Simulation summary

| crystal | system | method | remark | result |
|---|---|---|---|---|
| amorphous InGaZnO$_{4}$ | In atom (neighbours O at 2.12, 2.14, 2.20 and 2.25 Å; H at 1.87 Å; nearest metal Zn at 2.98 Å; 1.87 Å from the defect) at an O vacancy holding one H (charge +1; as H on metal; the missing O was bonded to 2 In and 2 Zn; nearest metals In at 2.0 Å, Zn at 2.2 Å, Zn at 2.2 Å, In at 2.6 Å and Zn at 3.2 Å) | HSE06 ΔSCF on r2SCAN geometries | not checked against measurements; a learned potential made the glass; without the cell's charged background, about 0.2 eV higher per unit of positive charge | In 3d XPS binding energy shift vs. the mean over In atoms in the defect-free film 0.74 eV |
| amorphous In$_{2}$O$_{3}$ | In atom (with a share of the trapped electrons; neighbours O at 2.06, 2.06 and 2.09 Å; nearest metal In at 3.23 Å; 2.96 Å from the defect) at interstitial H (charge -1; as a hydroxyl; nearest metals In at 2.6 Å, In at 2.6 Å, In at 2.8 Å, In at 2.9 Å and In at 3.0 Å) | r2SCAN ΔSCF | not checked against measurements; a learned potential made the glass; it may ionize in a larger cell; metals trap two of the electrons, and in HSE06 such forms are almost never as stable as charge +1; includes a lasting rearrangement of the glass; without the cell's charged background, about 0.2 eV higher per unit of positive charge | In 3d XPS binding energy shift vs. the mean over In atoms in the defect-free film -0.74 eV |
| amorphous In-Ga-Zn oxide (In:Ga:Zn = 4:1:1) | metal atom (of those within 4 Å) whose 1s level changes most at an O vacancy (charge +2) | LAK ΔSCF on r2SCAN geometries | not checked against measurements; a learned potential made the glass; without the cell's charged background, about 0.2 eV higher per unit of positive charge; most sites include a lasting rearrangement of the glass | avg. ΔBE(In 3d) (13 In sites, vs. mean In BE of the defect-free film) 0.33 eV; minimum In 3d core-level shift (CLS) across 13 In sites, referenced to the mean In binding energy in the defect-free film -0.68 eV; maximum ΔE$_{B}$(In 3d) over 13 In-occupied sites, referenced to the mean for In in the defect-free film 0.80 eV |
| amorphous indium gallium oxide with an atomic In:Ga ratio of 3:1 | In atom (neighbours O at 2.08, 2.18, 2.18 and 2.19 Å; H at 1.92 Å; nearest metal In at 3.09 Å; 1.92 Å from the defect) at an O vacancy holding one H (charge +1; as H on metal; the missing O was bonded to 3 In and 1 Ga; nearest metals In at 2.1 Å, In at 2.4 Å, In at 2.5 Å, Ga at 3.2 Å and Ga at 3.4 Å) | r2SCAN ΔSCF | not checked against measurements; a learned potential made the glass; includes a lasting rearrangement of the glass; without the cell's charged background, about 0.2 eV higher per unit of positive charge | In 3d XPS binding energy shift vs. the mean over In atoms in the defect-free film 0.26 eV |